Relaxed structures from a DFT study of SiH2I2 adsorbed on Si-terminated NiSi2(111) precovered with 8.7 Cl per nm²

They can include metastable forms and reference structures, such as a clean host or a free molecule. Learned potentials proposed many of the starting structures, and made any amorphous part.

A slab (Cl10H2I2Ni36Si73), relaxed in rev-vdW-DF2 with the first 54 atoms held:
123
Lattice="11.5344 0 0 -5.7672 9.9891 0 0 0 30" pbc="T T F"
Si 0 2.22 6
Si 3.845 2.22 6
Si 7.69 2.22 6
Si -1.922 5.55 6
Si 1.922 5.55 6
Si 5.767 5.55 6
Si -3.845 8.879 6
Si 0 8.879 6
Si 3.845 8.879 6
Ni 1.922 1.11 6.785
Ni 5.767 1.11 6.785
Ni 9.612 1.11 6.785
Ni 0 4.44 6.785
Ni 3.845 4.44 6.785
Ni 7.69 4.44 6.785
Ni -1.922 7.769 6.785
Ni 1.922 7.769 6.785
Ni 5.767 7.769 6.785
Si 0 0 7.57
Si 3.845 0 7.57
Si 7.69 0 7.57
Si -1.922 3.33 7.57
Si 1.922 3.33 7.57
Si 5.767 3.33 7.57
Si -3.845 6.659 7.57
Si 0 6.659 7.57
Si 3.845 6.659 7.57
Si 1.922 1.11 9.139
Si 5.767 1.11 9.139
Si 9.612 1.11 9.139
Si 0 4.44 9.139
Si 3.845 4.44 9.139
Si 7.69 4.44 9.139
Si -1.922 7.769 9.139
Si 1.922 7.769 9.139
Si 5.767 7.769 9.139
Ni 0 0 9.924
Ni 3.845 0 9.924
Ni 7.69 0 9.924
Ni -1.922 3.33 9.924
Ni 1.922 3.33 9.924
Ni 5.767 3.33 9.924
Ni -3.845 6.659 9.924
Ni 0 6.659 9.924
Ni 3.845 6.659 9.924
Si 0 2.22 10.709
Si 3.845 2.22 10.709
Si 7.69 2.22 10.709
Si -1.922 5.55 10.709
Si 1.922 5.55 10.709
Si 5.767 5.55 10.709
Si -3.845 8.879 10.709
Si 0 8.879 10.709
Si 3.845 8.879 10.709
Si -1.893 3.307 12.292
Si 1.947 3.312 12.315
Si 5.787 3.308 12.292
Si -3.821 6.642 12.3
Si 0.028 6.653 12.297
Si 3.868 6.65 12.295
Si -5.744 9.961 12.3
Si -1.896 9.963 12.302
Si 1.946 9.975 12.278
Ni 0.017 2.184 13.043
Ni 3.879 2.183 13.042
Ni 7.716 2.206 12.99
Ni -1.894 5.535 13.033
Ni 5.792 5.534 13.033
Ni -3.819 8.85 13.036
Ni 0.04 8.868 13.039
Ni 3.856 8.867 13.034
Ni 1.948 5.56 13.061
Si 1.948 1.076 13.833
Si 0.021 4.412 13.786
Si 3.874 4.412 13.788
Si 7.716 4.413 13.828
Si -1.878 7.763 13.824
Si 5.772 7.763 13.827
Si 5.813 1.087 13.884
Si 9.621 1.084 13.884
Si 1.951 7.772 13.924
Si 7.732 2.209 15.361
Si 0.015 2.124 15.525
Si 3.917 2.126 15.526
Si -1.889 5.486 15.491
Si 1.966 5.462 15.527
Si 5.822 5.487 15.49
Si -3.801 8.811 15.524
Si 0.078 8.856 15.492
Si 3.849 8.855 15.486
Ni 0.036 4.343 16.016
Ni 3.899 4.345 16.018
Ni 1.968 1.032 16.078
Ni 7.733 4.381 16.092
Ni -1.865 7.722 16.061
Ni 5.796 7.723 16.063
Ni 5.884 1.084 16.17
Ni 9.583 1.081 16.17
Ni 1.968 7.631 16.201
Si 1.967 3.245 16.917
Si -0.03 6.517 16.92
Si 3.965 6.517 16.926
Si -1.882 3.297 16.994
Si 5.812 3.301 16.998
Si -3.804 6.608 16.969
Si -1.848 9.935 16.992
Si 5.78 9.934 16.992
Si 7.733 0.671 17.569
Cl 1.962 8.626 18.262
Cl 1.965 3.3 18.984
Cl -1.548 3.503 19.022
Cl 5.487 3.506 19.028
Cl -0.109 6.434 18.989
Cl 4.038 6.423 18.999
Cl -3.8 6.656 19.04
Cl -1.827 9.91 19.066
Cl 5.79 9.938 19.068
Cl 7.736 1.365 19.526
H 3.699 8.691 20.855
Si 3.232 8.944 22.24
I 0.793 8.667 22.283
I 9.711 1.216 22.875
H 3.819 7.987 23.212

A slab (Cl10H2I2Ni36Si73), relaxed in rev-vdW-DF2 with the first 54 atoms held:
123
Lattice="11.5344 0 0 -5.7672 9.9891 0 0 0 30" pbc="T T F"
Si 0 2.22 6
Si 3.845 2.22 6
Si 7.69 2.22 6
Si -1.922 5.55 6
Si 1.922 5.55 6
Si 5.767 5.55 6
Si -3.845 8.879 6
Si 0 8.879 6
Si 3.845 8.879 6
Ni 1.922 1.11 6.785
Ni 5.767 1.11 6.785
Ni 9.612 1.11 6.785
Ni 0 4.44 6.785
Ni 3.845 4.44 6.785
Ni 7.69 4.44 6.785
Ni -1.922 7.769 6.785
Ni 1.922 7.769 6.785
Ni 5.767 7.769 6.785
Si 0 0 7.57
Si 3.845 0 7.57
Si 7.69 0 7.57
Si -1.922 3.33 7.57
Si 1.922 3.33 7.57
Si 5.767 3.33 7.57
Si -3.845 6.659 7.57
Si 0 6.659 7.57
Si 3.845 6.659 7.57
Si 1.922 1.11 9.139
Si 5.767 1.11 9.139
Si 9.612 1.11 9.139
Si 0 4.44 9.139
Si 3.845 4.44 9.139
Si 7.69 4.44 9.139
Si -1.922 7.769 9.139
Si 1.922 7.769 9.139
Si 5.767 7.769 9.139
Ni 0 0 9.924
Ni 3.845 0 9.924
Ni 7.69 0 9.924
Ni -1.922 3.33 9.924
Ni 1.922 3.33 9.924
Ni 5.767 3.33 9.924
Ni -3.845 6.659 9.924
Ni 0 6.659 9.924
Ni 3.845 6.659 9.924
Si 0 2.22 10.709
Si 3.845 2.22 10.709
Si 7.69 2.22 10.709
Si -1.922 5.55 10.709
Si 1.922 5.55 10.709
Si 5.767 5.55 10.709
Si -3.845 8.879 10.709
Si 0 8.879 10.709
Si 3.845 8.879 10.709
Si -1.893 3.307 12.292
Si 1.947 3.311 12.315
Si 5.787 3.307 12.292
Si -3.821 6.643 12.3
Si 0.028 6.653 12.297
Si 3.867 6.651 12.295
Si -5.744 9.962 12.299
Si -1.894 9.963 12.301
Si 1.946 9.975 12.278
Ni 0.016 2.184 13.044
Ni 3.88 2.182 13.044
Ni 7.715 2.205 12.989
Ni -1.894 5.536 13.032
Ni 5.791 5.535 13.033
Ni -3.817 8.851 13.035
Ni 0.042 8.868 13.04
Ni 3.856 8.868 13.035
Ni 1.948 5.56 13.061
Si 1.948 1.077 13.832
Si 0.021 4.413 13.788
Si 3.874 4.411 13.784
Si 7.716 4.413 13.824
Si -1.877 7.763 13.825
Si 5.773 7.764 13.822
Si 5.813 1.085 13.888
Si 9.62 1.086 13.886
Si 1.951 7.772 13.924
Si 7.73 2.209 15.361
Si 0.013 2.127 15.526
Si 3.918 2.124 15.527
Si -1.889 5.488 15.49
Si 1.966 5.463 15.527
Si 5.822 5.487 15.488
Si -3.799 8.813 15.522
Si 0.08 8.855 15.493
Si 3.85 8.858 15.486
Ni 0.035 4.346 16.019
Ni 3.899 4.344 16.014
Ni 1.967 1.034 16.078
Ni 7.734 4.382 16.086
Ni -1.864 7.723 16.062
Ni 5.798 7.725 16.057
Ni 5.886 1.081 16.176
Ni 9.58 1.085 16.174
Ni 1.969 7.633 16.202
Si 1.965 3.246 16.917
Si -0.029 6.521 16.925
Si 3.968 6.519 16.919
Si -1.885 3.3 16.994
Si 5.814 3.299 16.988
Si -3.804 6.608 16.963
Si -1.85 9.934 16.994
Si 5.778 9.935 16.985
Si 7.733 0.675 17.588
Cl 1.979 8.625 18.264
Cl 1.967 3.308 18.983
Cl -1.569 3.513 19.025
Cl 5.492 3.515 19.016
Cl -0.111 6.44 18.996
Cl 4.052 6.429 18.987
Cl -3.806 6.643 19.034
Cl -1.848 9.911 19.07
Cl 5.765 9.924 19.059
Cl 7.723 1.349 19.558
H 6.656 8.322 21.543
I 3.494 8.657 22.186
I 5.821 5.325 22.45
Si 5.748 7.774 22.584
H 6.167 8.173 23.951

A slab (Cl10H2I2Ni36Si73), relaxed in rev-vdW-DF2 with the first 54 atoms held:
123
Lattice="11.5344 0 0 -5.7672 9.9891 0 0 0 30" pbc="T T F"
Si 0 2.22 6
Si 3.845 2.22 6
Si 7.69 2.22 6
Si -1.922 5.55 6
Si 1.922 5.55 6
Si 5.767 5.55 6
Si -3.845 8.879 6
Si 0 8.879 6
Si 3.845 8.879 6
Ni 1.922 1.11 6.785
Ni 5.767 1.11 6.785
Ni 9.612 1.11 6.785
Ni 0 4.44 6.785
Ni 3.845 4.44 6.785
Ni 7.69 4.44 6.785
Ni -1.922 7.769 6.785
Ni 1.922 7.769 6.785
Ni 5.767 7.769 6.785
Si 0 0 7.57
Si 3.845 0 7.57
Si 7.69 0 7.57
Si -1.922 3.33 7.57
Si 1.922 3.33 7.57
Si 5.767 3.33 7.57
Si -3.845 6.659 7.57
Si 0 6.659 7.57
Si 3.845 6.659 7.57
Si 1.922 1.11 9.139
Si 5.767 1.11 9.139
Si 9.612 1.11 9.139
Si 0 4.44 9.139
Si 3.845 4.44 9.139
Si 7.69 4.44 9.139
Si -1.922 7.769 9.139
Si 1.922 7.769 9.139
Si 5.767 7.769 9.139
Ni 0 0 9.924
Ni 3.845 0 9.924
Ni 7.69 0 9.924
Ni -1.922 3.33 9.924
Ni 1.922 3.33 9.924
Ni 5.767 3.33 9.924
Ni -3.845 6.659 9.924
Ni 0 6.659 9.924
Ni 3.845 6.659 9.924
Si 0 2.22 10.709
Si 3.845 2.22 10.709
Si 7.69 2.22 10.709
Si -1.922 5.55 10.709
Si 1.922 5.55 10.709
Si 5.767 5.55 10.709
Si -3.845 8.879 10.709
Si 0 8.879 10.709
Si 3.845 8.879 10.709
Si -1.883 3.31 12.299
Si 1.954 3.312 12.278
Si 5.796 3.317 12.289
Si -3.813 6.641 12.315
Si 0.037 6.634 12.299
Si 3.864 6.643 12.299
Si -5.744 9.98 12.299
Si -1.897 9.97 12.289
Si 1.952 9.972 12.299
Ni 0.048 2.209 13.041
Ni 3.88 2.199 12.99
Ni 7.726 2.201 13.031
Ni 1.955 5.513 13.041
Ni 5.778 5.532 13.04
Ni -3.825 8.878 13.04
Ni 0.035 8.857 13.031
Ni 3.868 8.865 13.037
Ni -1.865 5.516 13.065
Si 5.793 1.095 13.827
Si 9.663 1.103 13.825
Si 7.709 4.423 13.79
Si 1.954 7.729 13.825
Si -1.898 7.761 13.79
Si 5.787 7.758 13.828
Si 1.962 1.11 13.892
Si 0.054 4.408 13.928
Si 3.864 4.405 13.892
Si 3.914 2.18 15.36
Si 0.077 2.22 15.496
Si 7.71 2.196 15.486
Si -1.922 5.549 15.529
Si 1.961 5.482 15.496
Si 5.752 5.521 15.517
Si -3.828 8.906 15.518
Si 0.031 8.873 15.486
Si 3.868 8.865 15.526
Ni 7.682 4.431 16.02
Ni -1.919 7.78 16.021
Ni 5.799 1.091 16.091
Ni 9.66 1.097 16.061
Ni 1.957 7.734 16.061
Ni 5.787 7.758 16.074
Ni 2.02 1.142 16.18
Ni 3.866 4.339 16.18
Ni -0.039 4.462 16.207
Si 9.528 3.29 16.924
Si -3.835 6.653 16.921
Si -0.008 6.752 16.925
Si 0.052 0.005 16.983
Si 5.822 3.293 17.005
Si 3.866 6.612 16.983
Si -1.864 9.959 17.005
Si 1.956 9.969 16.971
Si 2.589 2.945 17.601
Cl 0.818 3.967 18.271
Cl 9.416 3.234 18.993
Cl 6.16 3.457 19.038
Cl -3.779 6.621 18.99
Cl -0.016 6.876 18.993
Cl -1.837 9.584 19.038
Cl 2.007 9.941 19.04
Cl 0.034 0.008 19.056
Cl 3.854 6.627 19.056
Cl 3.159 2.615 19.572
H -1.255 5.159 21.351
I -0.244 2.223 22.285
I 1.8 5.726 22.279
Si -0.402 4.664 22.463
H -0.973 4.999 23.792

A slab (Cl10H2I2Ni36Si73), relaxed in rev-vdW-DF2 with the first 54 atoms held:
123
Lattice="11.5344 0 0 -5.7672 9.9891 0 0 0 30" pbc="T T F"
Si 0 2.22 6
Si 3.845 2.22 6
Si 7.69 2.22 6
Si -1.922 5.55 6
Si 1.922 5.55 6
Si 5.767 5.55 6
Si -3.845 8.879 6
Si 0 8.879 6
Si 3.845 8.879 6
Ni 1.922 1.11 6.785
Ni 5.767 1.11 6.785
Ni 9.612 1.11 6.785
Ni 0 4.44 6.785
Ni 3.845 4.44 6.785
Ni 7.69 4.44 6.785
Ni -1.922 7.769 6.785
Ni 1.922 7.769 6.785
Ni 5.767 7.769 6.785
Si 0 0 7.57
Si 3.845 0 7.57
Si 7.69 0 7.57
Si -1.922 3.33 7.57
Si 1.922 3.33 7.57
Si 5.767 3.33 7.57
Si -3.845 6.659 7.57
Si 0 6.659 7.57
Si 3.845 6.659 7.57
Si 1.922 1.11 9.139
Si 5.767 1.11 9.139
Si 9.612 1.11 9.139
Si 0 4.44 9.139
Si 3.845 4.44 9.139
Si 7.69 4.44 9.139
Si -1.922 7.769 9.139
Si 1.922 7.769 9.139
Si 5.767 7.769 9.139
Ni 0 0 9.924
Ni 3.845 0 9.924
Ni 7.69 0 9.924
Ni -1.922 3.33 9.924
Ni 1.922 3.33 9.924
Ni 5.767 3.33 9.924
Ni -3.845 6.659 9.924
Ni 0 6.659 9.924
Ni 3.845 6.659 9.924
Si 0 2.22 10.709
Si 3.845 2.22 10.709
Si 7.69 2.22 10.709
Si -1.922 5.55 10.709
Si 1.922 5.55 10.709
Si 5.767 5.55 10.709
Si -3.845 8.879 10.709
Si 0 8.879 10.709
Si 3.845 8.879 10.709
Si -1.894 3.307 12.291
Si 1.947 3.31 12.315
Si 5.787 3.307 12.292
Si -3.822 6.643 12.299
Si 0.029 6.653 12.297
Si 3.867 6.651 12.295
Si -5.745 9.962 12.299
Si -1.894 9.964 12.301
Si 1.946 9.975 12.277
Ni 0.015 2.183 13.044
Ni 3.88 2.182 13.045
Ni 7.716 2.205 12.99
Ni -1.895 5.535 13.033
Ni 5.792 5.535 13.032
Ni -3.819 8.852 13.035
Ni 0.042 8.869 13.041
Ni 3.856 8.868 13.035
Ni 1.948 5.559 13.061
Si 1.947 1.077 13.834
Si 0.021 4.411 13.783
Si 3.875 4.411 13.789
Si 7.715 4.411 13.826
Si -1.878 7.764 13.818
Si 5.772 7.763 13.821
Si 5.814 1.087 13.891
Si 9.62 1.085 13.889
Si 1.952 7.771 13.922
Si 7.73 2.208 15.363
Si 0.012 2.124 15.526
Si 3.919 2.126 15.529
Si -1.891 5.486 15.489
Si 1.968 5.459 15.525
Si 5.822 5.487 15.487
Si -3.801 8.816 15.522
Si 0.081 8.858 15.492
Si 3.851 8.856 15.486
Ni 0.034 4.343 16.014
Ni 3.901 4.344 16.019
Ni 1.966 1.036 16.08
Ni 7.732 4.38 16.089
Ni -1.866 7.726 16.052
Ni 5.798 7.726 16.054
Ni 5.887 1.083 16.181
Ni 9.58 1.081 16.177
Ni 1.97 7.63 16.2
Si 1.966 3.248 16.919
Si -0.03 6.521 16.904
Si 3.971 6.518 16.922
Si -1.884 3.298 16.994
Si 5.814 3.302 17.003
Si -3.805 6.608 16.957
Si -1.851 9.936 16.989
Si 5.778 9.934 16.994
Si 7.735 0.671 17.589
Cl 1.965 8.617 18.263
Cl 1.96 3.323 18.985
Cl -1.564 3.512 19.024
Cl 5.498 3.506 19.037
Cl -0.133 6.43 18.971
Cl 4.067 6.446 18.99
Cl -3.791 6.659 19.025
Cl -1.861 9.9 19.064
Cl 5.774 9.906 19.068
Cl 7.744 1.337 19.564
H 0.549 8.972 20.992
I 1.945 6.362 22.325
Si 0.381 8.255 22.281
I -1.951 7.511 22.447
H 0.677 9.126 23.447

A slab (Cl10H2I2Ni36Si73), relaxed in rev-vdW-DF2 with the first 54 atoms held:
123
Lattice="11.5344 0 0 -5.7672 9.9891 0 0 0 30" pbc="T T F"
Si 0 2.22 6
Si 3.845 2.22 6
Si 7.69 2.22 6
Si -1.922 5.55 6
Si 1.922 5.55 6
Si 5.767 5.55 6
Si -3.845 8.879 6
Si 0 8.879 6
Si 3.845 8.879 6
Ni 1.922 1.11 6.785
Ni 5.767 1.11 6.785
Ni 9.612 1.11 6.785
Ni 0 4.44 6.785
Ni 3.845 4.44 6.785
Ni 7.69 4.44 6.785
Ni -1.922 7.769 6.785
Ni 1.922 7.769 6.785
Ni 5.767 7.769 6.785
Si 0 0 7.57
Si 3.845 0 7.57
Si 7.69 0 7.57
Si -1.922 3.33 7.57
Si 1.922 3.33 7.57
Si 5.767 3.33 7.57
Si -3.845 6.659 7.57
Si 0 6.659 7.57
Si 3.845 6.659 7.57
Si 1.922 1.11 9.139
Si 5.767 1.11 9.139
Si 9.612 1.11 9.139
Si 0 4.44 9.139
Si 3.845 4.44 9.139
Si 7.69 4.44 9.139
Si -1.922 7.769 9.139
Si 1.922 7.769 9.139
Si 5.767 7.769 9.139
Ni 0 0 9.924
Ni 3.845 0 9.924
Ni 7.69 0 9.924
Ni -1.922 3.33 9.924
Ni 1.922 3.33 9.924
Ni 5.767 3.33 9.924
Ni -3.845 6.659 9.924
Ni 0 6.659 9.924
Ni 3.845 6.659 9.924
Si 0 2.22 10.709
Si 3.845 2.22 10.709
Si 7.69 2.22 10.709
Si -1.922 5.55 10.709
Si 1.922 5.55 10.709
Si 5.767 5.55 10.709
Si -3.845 8.879 10.709
Si 0 8.879 10.709
Si 3.845 8.879 10.709
Si -1.892 3.307 12.292
Si 1.947 3.311 12.315
Si 5.787 3.306 12.292
Si -3.821 6.643 12.3
Si 0.029 6.653 12.296
Si 3.867 6.651 12.295
Si -5.744 9.962 12.299
Si -1.895 9.963 12.301
Si 1.946 9.975 12.278
Ni 0.016 2.183 13.044
Ni 3.88 2.182 13.045
Ni 7.717 2.205 12.989
Ni -1.894 5.536 13.032
Ni 5.792 5.535 13.033
Ni -3.818 8.851 13.036
Ni 0.042 8.868 13.039
Ni 3.856 8.868 13.036
Ni 1.947 5.56 13.06
Si 1.947 1.076 13.835
Si 0.021 4.412 13.788
Si 3.873 4.412 13.784
Si 7.717 4.413 13.823
Si -1.877 7.763 13.822
Si 5.772 7.764 13.821
Si 5.814 1.085 13.886
Si 9.621 1.084 13.889
Si 1.951 7.772 13.924
Si 7.733 2.208 15.361
Si 0.013 2.125 15.527
Si 3.917 2.124 15.528
Si -1.888 5.488 15.488
Si 1.964 5.461 15.526
Si 5.82 5.487 15.487
Si -3.8 8.813 15.523
Si 0.08 8.857 15.492
Si 3.849 8.856 15.487
Ni 0.033 4.344 16.019
Ni 3.897 4.344 16.013
Ni 1.966 1.032 16.082
Ni 7.735 4.383 16.085
Ni -1.863 7.725 16.059
Ni 5.797 7.724 16.055
Ni 5.888 1.082 16.173
Ni 9.581 1.082 16.178
Ni 1.967 7.631 16.203
Si 1.964 3.246 16.919
Si -0.031 6.519 16.923
Si 3.966 6.517 16.922
Si -1.885 3.299 16.994
Si 5.816 3.301 16.979
Si -3.802 6.608 16.956
Si -1.848 9.936 16.994
Si 5.778 9.932 16.995
Si 7.732 0.674 17.589
Cl 1.969 8.622 18.263
Cl 1.967 3.309 18.986
Cl -1.571 3.507 19.029
Cl 5.475 3.499 19.007
Cl -0.122 6.437 18.993
Cl 4.063 6.435 18.99
Cl -3.804 6.665 19.024
Cl -1.836 9.919 19.069
Cl 5.773 9.899 19.07
Cl 7.717 1.338 19.563
H 7.672 4.249 21.206
Si 6.936 4.426 22.485
I 5.886 6.645 22.472
I 5.269 2.635 22.683
H 7.836 4.35 23.664
